DFT results

TiSnPtS<sub>6</sub> [R3], +2.4% biaxial strain parallel to (0001); vdW-DF-C09 (remark: doubtful: the cells may differ in a second way, such as a distortion that only some of them made, so their differences needn't come from the stated change); strain energy: 9.517 meV atom⁻¹
In<sub>4</sub>Al<sub>2</sub>As<sub>3</sub>Sb<sub>3</sub> [P3m1]; GGA-PBEsol; bulk modulus B: 51 GPa
SrTa<sub>2</sub>Si<sub>2</sub>C [P4/mmm]; rVV10; DOS near E<sub>F</sub> (about ±0.2 eV): 0.434 states/eV per atom
MnP-type PtSi; GGA-PBEsol; bulk modulus B: 197 GPa
K<sub>2</sub>PdS<sub>2</sub> [Cmc2<sub>1</sub>]; SevenNet-l3i5 (machine-learned potential); cell volume per atom: 25.6 A^3/atom
YHOSe [P21/m], -4.5% biaxial strain in the (001) plane; HSE; lowest zone-centre optic mode frequency (negative when imaginary): 90.77 1/cm
zinc-blende CdS, +2% biaxial strain parallel to (111); Stillinger-Weber (force field); strain energy: 8.302 meV atom⁻¹; mean in-plane stress σ<sub>∥</sub> (positive = tensile): 2.602 GPa
NbB4 [C2/m]; HSE; DOS near E<sub>F</sub> (about ±0.4 eV): 0.239 states/eV per atom; highest zone-center phonon frequency of the computed cell: 829.1 1/cm
Cd2TiO4 [C2/m]; GGA-PBEsol; conduction-band effective mass: 0.32 m0
Rb3AuCl2 [I4/mmm]; MS1; formation energy from the elements: -1.44 eV/atom
RhAu<sub>3</sub> [Pm-3m]; DFT-LDA; cell volume per atom: 16.0 A^3/atom
LiZr<sub>3</sub> [Cmcm]; HSE; cell volume per atom: 22.0 A^3/atom
CaGa<sub>2</sub>SiN<sub>4</sub> [I-42m], 3 GPa; r2SCAN+D3(BJ); cell volume per atom: 11.3 A^3/atom
GeSi<sub>3</sub> [Cm]; GFN1-xTB (tight binding); lowest zone-centre optic mode frequency (negative when imaginary): 72.99 1/cm
NbW<sub>3</sub>MoC<sub>5</sub> [P3m1]; PET-OMat-S (machine-learned potential); cell volume per atom: 10.8 A^3/atom
NaBiTi<sub>2</sub>O<sub>6</sub> [Pmm2]; SevenNet-l3i5 (machine-learned potential) (remark: without LO-TO splitting); top zone-centre optical mode: 769 1/cm
HgP<sub>2</sub> [Pna2<sub>1</sub>]; GGA-PBEsol; calculated E<sub>gap</sub>: 1.21 eV
TiGeTe<sub>4</sub> [P2<sub>1</sub>2<sub>1</sub>2]; r²SCAN; DOS near E<sub>F</sub> (about ±0.4 eV): 0.544 states/eV per atom; highest zone-center phonon frequency of the computed cell: 247.0 1/cm
TaPtCuZn [F-43m]; r²SCAN; formation energy from the elements: -0.34 eV/atom
MgZrIrAl [F-43m]; evGW0@r2SCAN; calculated E<sub>gap</sub>: 1.53 eV
NaMoAl2F6 [Fm-3m], on the lattice of NaMoTl2F6; GGA-PBEsol; net spin moment: 0.30 μB per atom
InAlP2 [P-4m2], +1% biaxial strain in the (110) plane; DFT-LDA; calculated minimum direct band gap: 1.596 eV; vs expt.: Al0.5In0.5P (alloy, F-43m): smallest direct gap = 2.61 eV (film, 6e+17 carriers per cm³, p-type cladding layer in laser structure, photoreflectance)
wurtzite CdSe; r²SCAN (remark: doubtful: it includes the strain energy of another functional's geometry); relative energy vs. the sphalerite-type polymorph: -0.020 meV atom⁻¹
Al8Sb5As3 [R3]; GGA-PBEsol (remark: doubtful: the gap is so narrow that the bands may be crossed or inverted); calculated E<sub>gap</sub>: 0.04 eV